{"compound": "TeAs2", "space_group": "P-3m1", "system": "Sb substituting for As (site 3 of 3), 1 in 42", "method": "r2SCAN+D3(BJ)", "lattice constant a [Å]": 3.946, "lattice constant c [Å]": 16.22, "mean distance from the doped site to its 3 nearest neighbours [Å]": 2.745, "change in volume per atom [%]": 0.774}
{"compound": "tetragonal PtTa2(110)", "space_group": "No. 139", "system": "9.9 Å thin film", "method": "GGA-PBEsol", "surface energy [J/m²]": 3.00}